## MnPO3 [C2/m]
LDA+U results
mean electron mass: 0.72 m_e

## CuAu-ordered GaAlAs2 [P-4m2], +3% uniaxial strain along [100], other dimensions held
r²SCAN+D4 results
mean electron mass: 0.16 m_e

## hafnium oxysulfide [P2_13]
r²SCAN+rVV10 results
mean electron mass: 0.91 m_e

## Pb4Sn2Nb2O13 [Imm2]
DFT-PBE results
mean electron mass: 0.33 m_e

## In5AlP6 [Cm]
DFT-PBEsol results
mean electron mass: 0.08 m_e

## silver aluminium oxide [R3m], at 1.5 GPa
DFT-r2SCAN results
mean electron mass: 0.35 m_e

## BaCaTi2O6 [P4/mmm], [110] axis strained uniaxially by -0.5%
DFT-PBEsol results
mean electron mass: 0.55 m_e

## forsterite (Mg2SiO4) [Pnma], at 5 GPa
DFT-PBE results
mean electron mass: 0.41 m_e

## lutetium(III) phosphate [P6_222]
TPSS results
mean electron mass: 0.47 m_e

## WMoTe4, sheet
DFT-r2SCAN results
mean electron mass: 0.39 m_e

## Ge2Bi2SeTe4 [Cm]
GLLB-SC results
remark: doubtful: the k-points may have missed a band edge, or a crossing of bands
mean electron mass: 0.15 m_e

## WMoS3Se, 2D slab, uniaxially strained in-plane by -1.6%, normal to a shortest lattice vector
DFT-r2SCAN results
mean electron mass: 0.42 m_e

## Pb4Sb2S5Te2 [R-3m], [1-100] axis strained uniaxially by -0.8%
vdW-DF-cx results
remark: doubtful: the gap is so narrow that the bands may be inverted
mean electron mass: 0.10 m_e

## InGaAlP3 [P3m1], +2.25% (11-20) biaxial strain, out-of-plane dimension fixed
DFT-PBEsol results
mean electron mass: 0.10 m_e

## MgZrO3 [Pm-3m]
PW91 results
mean electron mass: 0.25 m_e

## Hf3Ge3Si6N16 [P1]
DFT (LDA) results
mean electron mass: 0.53 m_e